Computed values

According to GGA-PBEsol, K$_3$ClBr$_2$ (P-3m1) has a calculated E$_{gap}$ of 4.4 eV.
At the LDA level, TaVO5 (P-1) shows a calculated E$_{gap}$ of 1.6 eV.